Simulation summary

H-passivated Ge(110), neutral As atom on Ge's site, 1.36 nm² surface cell by r2SCAN+rVV10 → mean length of the As atom's bonds to the host (in the top atomic layer) 2.52 Å, mean length of the As atom's bonds to the host (in the second atomic layer) 2.51 Å, mean length of the As atom's bonds to the host (in the third atomic layer) 2.52 Å, mean length of the As atom's bonds to the host (in the fourth atomic layer) 2.51 Å, mean length of the As atom's bonds to the host (in the sixth atomic layer) 2.52 Å, mean length of the As atom's bonds to the host (in the top atomic layer, without that site's H) 2.46 Å
clean Si(001)-2×1, with its top layer of Ge, neutral As atom on Si's site, 2.36 nm² cell by r2SCAN+rVV10 → mean length of the As atom's bonds to the host (in the ninth atomic layer) 2.42 Å